Calculated properties

crystal; symmetry; case; theory; remark; result; lab value
In₂Te₅ (diindium pentatelluride); Cmc2₁, orthorhombic; two-dimensional (2D) nanosheet, 2 monolayers; DFT (PBEsol); -; ionization energy 4.99 eV; -
Ge6 Si1 Sn5; P3m1, trigonal; -; DFT (PBEsol); -; "shear modulus (Hill average) 30.72 GPa; Young's modulus (Hill average) 77.65 GPa; elastic constant C11 99.39 GPa; elastic constant C12 36.57 GPa; elastic constant C13 28.10 GPa"; -
SnSSe; Cm; sheet, 1 layer; PBE+D3(BJ); doubtful; electron effective mass 0.35 electron masses; -
Nb3 O6 Sr1; R3m, rhombohedral; Y dopant on a Sr site, 1 in every 7 substituted; DFT (PBE); -; density of states within about 0.4 eV of the Fermi level 0.441 states/eV per atom; -
ordered GeS₀.₅Te₀.₅; Pm, monoclinic; neutral Te-site vacancy, calculated in a cell of 32 atoms; DFT (PBEsol); -; "mean outward shift of the defect site's first shell of neighbours -0.145 Å; largest shift of a host atom 0.549 Å"; -
Sb₂S₃ (diantimony trisulfide); C2/m, monoclinic; two-dimensional (2D) nanosheet, 3 monolayers; PBE+D3(BJ); -; "mean distance to the nearest neighbour 2.510 Å; height between the outermost atoms 24.57 Å; mean spacing of the layers 8.978 Å"; -
TiO₂ (titanium(IV) oxide); Pnma, orthorhombic; (010) surface plane, slab thickness = 5.7 Å; DFT (PBE); -; ionization energy 7.80 eV; TiO2 (anatase, I41/amd): ionisation energy 7.3 eV (valence band maximum relative to vacuum)
ZnO (zinc monoxide); F4̄3m, cubic; (110) surface plane, slab thickness = 4.9 Å; DFT (PBE); -; electron affinity 4.37 eV; ZnO (P63mc): electron affinity 4.35 eV (approximate)
InAl2BP4; P3m1; (11-20) surface, 9.4 Å film; DFT (PBEsol); -; electron affinity 4.14 eV; -
Al1 B3 P2 Sb2; Cmm2, orthorhombic; Si dopant on a P site, 1 in every 8 substituted; DFT-LDA; -; density of states within about 0.4 eV of the Fermi level 0.123 states/eV per atom; -
Cr1 I6 Ti1; R3, rhombohedral; two-dimensional (2D) nanosheet, 1-layer; PBE+D3(BJ); -; ionization energy 4.75 eV; -
InGa4P5; R3m; (11-20) surface, 7.8 Å film; DFT (PBEsol); -; surface energy 0.77 J/m²; -